formula & system & theory & remark & result \\
\hline
bare Cu(111) surface & reaction CoCp2 → Co(C5H5)* + C5H5* (CoCp2 = bis(cyclopentadienyl)cobalt) at a full inhibitor layer of acetylacetone (enol) (bound by Hacac → C5H7O2* + ½ H2; 2.7 per nm²), simulation cell cross-section 1.48 nm² & optB88-vdW//r2SCAN+rVV10 & not checked against measurements; the inhibitors move aside, over an unknown barrier & reaction energy from the separated reactants to the adsorbed products -0.36 eV \\
cleavage of adsorbed SiI$_{2}$N(CH$_{3}$)$_{2}$ into adsorbed SiIN(CH$_{3}$)$_{2}$ and one I adatom on the Si-terminated (021) face of TiSi$_{2}$ in the C49 structure (lattice constants ordered a < c < b) & - & rev-vdW-DF2 & not checked against measurements & reaction energy for separately adsorbed reactants and products -0.68 eV \\
Ru(C$_{2}$H$_{5}$) + O → Ru(C$_{2}$H$_{4}$) + OH reaction with all species adsorbed on Ru(0001) & - & r2SCAN+rVV10//rev-vdW-DF2 & this method puts whole depositions too far uphill & reaction energy for separately adsorbed reactants and products 0.33 eV \\
MoO$_{2}$(ads) → MoO(ads) + O(ads) on Si-terminated Mo$_{3}$Si(110) & - & rev-vdW-DF2 & this method puts whole depositions too far uphill & reaction energy for separately adsorbed reactants and products 0.81 eV \\
reaction Ni(CH3CH(CH2)CH3)Cl* + H* → NiCl* + CH3CH(CH3)CH3* on Al/Ni-terminated NiAl(110) & - & r2SCAN+rVV10//rev-vdW-DF2 & this method puts whole depositions too far uphill & reaction energy for separately adsorbed reactants and products -0.03 eV \\
elementary step CH$_{2}$C* → CH$_{2}$* + C* on TiN(100) with mixed N/Ti termination & - & RPBE//rev-vdW-DF2 & not checked against measurements & reaction energy for separately adsorbed reactants and products 2.02 eV \\
elementary step CCN* → CN* + C* on CoSi(100) with mixed Co/Si termination & - & optB88-vdW//rev-vdW-DF2 & not checked against measurements; the surface itself rearranges & reaction energy for separately adsorbed reactants and products 0.57 eV \\
bare W(110) & reaction C2H5O* → C2H5* + O* at a full inhibitor layer of ethanol (bound by EtOH → C2H5O* + ½ H2; 6.7 per nm²), 1.48 nm² cell & r2SCAN+rVV10 & this method missed its lab check on layers' densities and losses; the products may lie far above their lowest places & reaction energy excluding product desorption -1.39 eV \\
CH$_{3}$CCHC(CH)O* → CH$_{3}$CCHC(C)O* + H* on Mo(321) & - & rev-vdW-DF2 & not checked against measurements & reaction energy for separately adsorbed reactants and products -0.62 eV \\
the reaction SiClCH2CHCH2* → SiCH2CHCH2* + Cl* on Si-terminated PtSi(011) (axes b < a < c) & - & rev-vdW-DF2 & not checked against measurements & reaction energy for separately adsorbed reactants and products -0.20 eV \\
otherwise H-covered 4H-SiC(11$\bar{2}$0) & reaction SiHCl(g) → SiHCl* (addition to dangling bonds; the Si atom bridges the two sites) at two bonded surface atoms (bare Si and bare C), periodic surface cell, 1.07 nm² & rev-vdW-DF2//r2SCAN+rVV10 & not checked against measurements & reaction energy ΔE, separated reactants → product -2.63 eV \\
reaction CF3C(O)2CHC(CF3)O* → hfac* + O* on Rh(111) & hfac: hexafluoroacetylacetonate & r2SCAN+rVV10//rev-vdW-DF2 & not checked against measurements; the slab's lower magnetic state isn't used & reaction energy for separately adsorbed reactants and products -0.87 eV \\